CaTiH5 (space group Imma) / PBEsol+SOC / net moment 0.12 μB/atom
PdPt2Sb2 (space group R-3m), +2% [11-20] uniaxial strain, lateral dimensions fixed / DFT-r2SCAN / density of states within about 0.2 eV of the Fermi level 0.364 states/eV per atom / energy relative to the unstrained cell 4.179 meV/atom / uniaxial stress, positive in tension 3.264 GPa
WIr2 (space group C2/m) / SCAN+rVV10 (remark: doubtful: it includes the strain energy of another functional's geometry) / energy of formation -0.26 eV/atom
K2VCl3F (space group Immm), spin-polarized, FM / DFT-HSE06 / net moment 0.43 μB/atom
B-tantalum pentoxide, -4.5% [100] uniaxial strain, lateral dimensions fixed / DFT-HSE06 (remark: doubtful) / hole mass (harmonic mean over directions) 3.664 m_e
ZnCu2Al2Te6 (space group P1) / DFT-r2SCAN / energy of formation -0.35 eV/atom
GaAl4P5 (space group I-4m2), in the GaAl4As5 lattice / DFT-r2SCAN / hole mass (harmonic mean over directions) 0.309 m_e / shear modulus (Hill average) 48.66 GPa / Young's modulus (Hill average) 112.5 GPa / elastic constant C11 126.1 GPa / elastic constant C12 7.94 GPa
NiAuSn4 (space group P4/mmm), in the NiAuIn4 lattice / DFT-PBEsol / density of states within about 0.2 eV of the Fermi level 0.414 states/eV per atom
Zr2N2O (space group I4/mmm) / DFT-PBEsol (remark: doubtful) / hole mass (harmonic mean over directions) 0.743 m_e
Pb4Zn3Se7 (space group R3m), at 2 GPa / DFT-PBEsol / calculated band gap 0.00 eV
NaCdSi (space group P4/nmm), on the lattice of NaAlSi / DFT-r2SCAN / mean distance to the nearest neighbour 2.773 Å / mean distance from the Cd site to its 4 nearest neighbours 2.709 Å
Mo2Co5Ir (space group Amm2) / rev-vdW-DF2 / density of states within about 0.2 eV of the Fermi level 0.854 states/eV per atom / spin polarisation near the Fermi level 3.23 % / largest spin moment on one atom 0.508 μB